α-cristobalite SiO2(101) with 4.9 single silanols per nm², Mo atom (in ClMoO2; bonded to 2 O and Cl, and to O of the surface) of the adsorbed product of the step O-SiMe3* + MoO2Cl2 → O-MoO2Cl* + SiMe3Cl (earlier: SiMe3(NMe2) binds at O-H and loses NMe2 as HNMe2), coverage 0.61 per nm² / r2SCAN on r2SCAN+rVV10 geometries (remark: the product may have lower forms; less sure, as electrons probably drifted into a level that the hole pulls down) / Bader charge of Mo (with the core hole, counting its charge) 2.34 e / adsorbate's gain of Bader electrons with the core hole (which overstates the charge transfer) 0.38
wurtzite ZnO [P63mc], Cu on Zn's site next to a vacancy of Zn, charge +1, spin 2, about C1 symmetry, nucleus: Zn with 4 O at 1.94 to 2.01 Å, 4.55 Å from the atom with the most spin / DD-PBE0 on HSE06 geometries (remark: the ground state is unsure; sensitive to the k-mesh) / quadrupole coupling eQVzz/h of ⁶⁷Zn 17.1 MHz / net spin on the atom (in its Voronoi cell) 0.007 electrons
conversion of adsorbed CH$_{3}$NC and adsorbed oxygen into adsorbed CH$_{2}$NC and adsorbed OH on Ni(111) / rev-vdW-DF2 (remark: this method missed its lab check) / activation barrier from the separately adsorbed reactants 1.16 eV
CNH$_{2}$ adsorbed on the N/Ti-terminated TiN(100) surface / RPBE//rev-vdW-DF2 (remark: the same calculation in rev-vdW-DF2 missed its lab check) / formation energy (against CH4(g), NH3(g) and H2(g)) 3.49 eV
bare Ru(0001) as against amorphous HfO$_{2}$ with 6.7 × 10¹⁴ OH/cm², initial uptake of HfCl4 after the inhibitor N,N-dimethylaniline (100 Pa; a full layer wherever it stays), p$_{precursor}$ = 10 Pa / transition-state theory on r2SCAN+rVV10 (no better than guessing on published processes) (remark: this method missed its lab check on sticking probabilities; first steps on ideal surfaces, not a film's selectivity; one patch of a glass that a learned potential made; the limits are for a further step that takes 1 s or no time; this approach missed its lab check on selectivity; uptake on HfO2 may be too high; uptake on Ru(0001) is rough) / lower limit of log10 of the uptake rate on Ru(0001) over that on HfO2 (150 °C) -17.2 / lower limit of log10 of the uptake rate on Ru(0001) over that on HfO2 (250 °C) -17.2 / lower limit of log10 of the uptake rate on Ru(0001) over that on HfO2 (350 °C) -17.1 / upper limit of log10 of the uptake rate on Ru(0001) over that on HfO2 (150 °C) -15.8 / upper limit of log10 of the uptake rate on Ru(0001) over that on HfO2 (250 °C) -13.5 / upper limit of log10 of the uptake rate on Ru(0001) over that on HfO2 (350 °C) -11.9
gas-phase dissociative ionization e⁻ + AlH(tBu) → AlH⁺ + tBu + 2 e⁻ / r2SCAN-D4//ωB97X-D3(BJ) (remark: not checked against measurements) / thermochemical threshold energy at 0 K 9.48 eV
reaction WOF4(g) + 5/3 Si3H8(g) → WSi2(s) + 2 SiF2(g) + SiO(g) + 20/3 H2(g) / rev-vdW-DF2 (remark: this method missed its lab check, putting depositions too far uphill) / electronic reaction energy -0.42 eV / reaction free energy with each gas at 1 bar (200 °C) -4.63 eV / reaction free energy with each gas at 1 bar (300 °C) -5.42 eV / reaction free energy with each gas at 1 bar (400 °C) -6.21 eV
the second transition state in the aqueous cleavage of the Si-N bond of Si(OH)3-N(SiH3)2 (a cluster model of silicon nitride) by HF with H3PO4, 3 further explicit waters, etchant at 1 mol/L, its parts already together, associative path; at this point: 2 H transfers / ωB97M-V/SMD//B3LYP-D4 / Si-N Wiberg bond order (bond to the leaving group) 0.71 / intrinsic atomic orbital charge on the central Si 1.87 e / intrinsic atomic orbital charge on the leaving N -1.33 e
reaction Rh(Me-amd)(CO)2* + H* → Rh(CO)2* + HMe-amd* on Al/Rh-terminated RhAl(110), HMe-amd: N,N'-dimethylacetamidine, Me-amd: N,N'-dimethylacetamidinate / r2SCAN+rVV10//rev-vdW-DF2 (remark: the same calculation in rev-vdW-DF2 missed its lab check; the saddle is only one stage's, and another may be higher; DFT didn't follow the whole path) / activation barrier from the separately adsorbed reactants 1.29 eV
the reaction RuO(MeCp)* → RuO* + (MeCp)* on Ru(0001) / r2SCAN+rVV10//rev-vdW-DF2 (remark: the same calculation in rev-vdW-DF2 missed its lab check; DFT didn't follow the whole path) / activation barrier from the adsorbed reactant 1.22 eV
Si(001)-2×1 without spectator adsorbates, band of the Si-Si stretch of SiH2 bonded to two Si (mixed with the motion of the slab's own bonds; the lower in wavenumber of 2 such; one mode per cell) at the reacting site before the step SiH2* → Si* + H2(g) (bridging the two atoms of one dimer (Si and Si)), cell covering 2.4 square nanometres / r2SCAN+rVV10 (remark: less sure, as it couples to atoms that were held) / share of the named motion in the band 66 %
complexation of aqueous Ti(OH)$_{4}$(H$_{2}$O)$_{2}$ by C$_{3}$H$_{7}$NO$_{2}$ to form Ti(C$_{3}$H$_{6}$NO$_{2}$)(OH)$_{3}$(H$_{2}$O) plus 2 H$_{2}$O, ligand, in any protonation state: β-alaninate / ωB97M-V/SMD//B3LYP-D4 with 12 explicit outer waters plus a DLPNO-CCSD(T) correction found without them (remark: not checked against measurements, and ωB97M-V/SMD's mean absolute error on binding constants is 1.8 log units) / log10 of the equilibrium constant at 25 °C 5.9
Ce-doped anatase TiO$_{2}$ (1 Ce replacing Ti per 8 f.u.), stress-free, space group Cmm2, the ideal anatase cell's axes a ≤ b / LDA (remark: not checked against measurements; functionals give different space groups) / lattice constant a 3.740 Å / lattice constant b 3.814 Å / lattice constant c 9.988 Å / volume per formula unit 35.62 Å³
reaction Ni(EtCp)2* + H* → Ni(EtCp)* + EtCpH* on Si-terminated NiSi2(111), EtCpH: 1-ethylcyclopentadiene / optB88-vdW//rev-vdW-DF2 (remark: the same calculation in rev-vdW-DF2 missed its lab check; the path may rise further; only an estimate, as no saddle converged) / activation barrier from the separately adsorbed reactants 1.10 eV
the gas-phase reaction [InMe2(OH)]2 → 2 InMe2(OH) / CCSD(T)//PBE0-D3(BJ) (remark: not checked against measurements) / dissociation enthalpy at 298 K 203.4 kJ/mol
amorphous InGaZnO_x (In/Ga/Zn molar ratio 4/2/3), O atom (bonded to 1 In, 1 Ga and 1 Zn; 2.21 Å from the defect) at an O vacancy (charge 0; the missing O was bonded to 2 In and 2 Ga; nearest metals Ga at 1.5 Å, Ga at 1.9 Å, In at 2.4 Å, In at 2.5 Å and Zn at 3.5 Å) / r2SCAN (remark: not checked against measurements; a learned potential made the glass; it may ionize in a larger cell; with the core hole its sign may differ) / initial-state O 1s binding-energy shift (relative to its element's mean in the defect-free film) -0.17 eV / initial-state O 1s binding-energy shift (relative to the same atom without the defect) 0.24 eV
amorphous InGaZnO$_{4}$ cooled from the melt at 3 K/ps, O atom (bonded to 3 In and 1 Ga; 3.86 Å from the defect) at an O vacancy holding one H (charge +1; as H on metal; the missing O was bonded to 2 In and 1 Ga; nearest metals Ga at 1.8 Å, In at 2.0 Å, In at 2.4 Å, Zn at 3.2 Å and Zn at 3.3 Å) / r2SCAN (remark: such values missed their lab check; a learned potential made the glass) / quadrupole coupling C_Q of ¹⁷O -2.59 MHz / field-gradient asymmetry η 0.27
~15 Å melt-quenched TaN barrier between hcp Ru(0001) contacts, ground state among 3 small samples only, first-named layer at the bottom, close-packed rows parallel across the stack / r2SCAN (remark: this method missed its lab check; a learned potential made the glass) / rigid work of separation (at the weakest rigid cut) 4.17 J/m² / relaxed work of separation (at the weakest rigid cut) 2.74 J/m² / rigid work of separation (between the lower Ru and the TaN) 4.17 J/m² / rigid work of separation (between the TaN and the upper Ru) 5.45 J/m²
hafnium oxide, knocked-on oxygen atom, monoclinic baddeleyite structure, axes a < b < c, β = 99°, bonded to 4 Hf, 192-atom cell at 0 K, kicked along [-1 0.34 0.28], 20° from pointing at a bonded neighbour, on a line that passes 0.7 Å from the Hf atom 2.0 Å ahead, one trajectory after a recoil of 29.7 eV / PBEsol on r2SCAN geometries (remark: not checked against measurements; the pseudopotentials are a few % off in the closest collision) / potential energy over the perfect crystal's (at the trajectory's highest frame) 21.10 eV
gas-phase reaction NO → N + O / ωB97M(2)//PBE0-D3(BJ) (remark: not checked against measurements) / reaction enthalpy at 298 K 625.5 kJ/mol
clean m-ZrO$_{2}$(-111), S atom (bonded to H and C, and to Zr of the surface; donating an H bond to O) of intact adsorbed EtSH, adsorbed at a surface density of 0.75 × 10¹⁴ per cm² / HSE06 ΔSCF on r2SCAN+rVV10 geometries (remark: not checked against measurements) / core-level S 2p3/2 binding-energy shift (relative to S bonded to H and C in gaseous EtSH) -0.82 eV
TiSi$_{2}$O$_{6}$ glass, one H2 molecule, energetically preferred site in one glass model, centered 3.01 Å from the nearest atom of the unperturbed network, closest approach H–O at 2.72 Å / r2SCAN+rVV10 (remark: not checked against measurements; a learned potential made the glass) / solution energy (from the free gas, negative if bound) -0.15 eV / zero-point correction to the solution energy 0.06 eV
clean InP(001)-2×4 with mixed dimers, reaction In(CH3)3(g) → In(CH3)2* + CH3* (dissociative adsorption; In(CH3)2 goes to the P atom and CH3 to the In atom) at the two atoms of one dimer (bare In and bare P), 2.77 nm² cell / rev-vdW-DF2//r2SCAN+rVV10 (remark: not checked against measurements) / adsorption energy before reaction (negative if bound) -0.77 eV / reaction energy (from the separated reactants to the product) -1.17 eV
formation of the Hf(SiH$_{3}$)Cl$_{2}$⁺/Cl⁻ ion pair in electron collisions with free Hf(SiH$_{3}$)Cl$_{3}$ molecules / B2GP-PLYP-D3(BJ)//ωB97X-D3(BJ) (remark: not checked against measurements) / thermochemical threshold energy at 0 K 9.22 eV